Simulation summary

Compound; Case; Functional; Remark; Result
gas-phase reaction Rh(acac)(cod) → Rh(acac) + cod; acac: acetylacetonato, cod: 1,5-cyclooctadiene; PBE0-D3(BJ); "not checked against measurements; a ground state's spin is unsure"; "bond dissociation energy at 298 K (as an enthalpy) 370.4 kJ mol⁻¹; reaction entropy ΔSr (298 K, 1 bar) 214 J/(mol K)"
bare monoclinic ZrO2(-111); "surface Zr atom (bonded to 6 O, and to Cl of the adsorbate; 1.3 Å below the adsorbate-free surface's top heavy atom; one of 4 alike) beside reacted SiHCl3 (split into Cl2HSi (on O and Zr) and Cl (on Zr)), coverage 0.75 per nm²"; r2SCAN ΔSCF on r2SCAN+rVV10 geometries; "its lab check passed, but had no case like this; its calibration, in a metal, may not carry over; other products may be lower; less sure for a transition metal in a compound"; Zr 3d5/2 core ionization energy (relative to the vacuum level of the surface with no adsorbate, calibrated using one experimental peak) 186.82 eV
amorphous InGaZnO_x (In/Ga/Zn molar ratio 2/1/1); "In atom (bonded to 5 O and 1 H; to 6 O without the defect; 2.03 Å from the defect) at an O vacancy holding one H (charge -1; as H on metal; the missing O was bonded to 1 In and 2 Ga; nearest metals Ga at 1.8 Å, In at 2.1 Å, Ga at 2.7 Å, In at 3.2 Å and Zn at 3.3 Å)"; HSE06 on r2SCAN geometries; "such values missed their lab check, which had only other elements; a learned potential made the glass; it may ionize in a larger cell; metals trap two of the electrons, and in HSE06 such forms are almost never as stable as charge +1; includes a lasting rearrangement of the glass"; C_Q(¹¹⁵In) -300 MHz
a-InGaZnO4 at a low density of 5.24 g/cm³; "Zn atom (bonded to 4 O; 3.26 Å from the defect) at an O vacancy (charge 0; the missing O was bonded to 2 In and 1 Zn; nearest metals In at 1.6 Å, In at 1.7 Å, Zn at 2.2 Å, Ga at 3.2 Å and Zn at 3.3 Å)"; r2SCAN; "such values missed their lab check; a learned potential made the glass"; "⁶⁷Zn quadrupole coupling C_Q (eQV_zz/h) 27.0 MHz; electric-field-gradient (EFG) asymmetry η 0.58"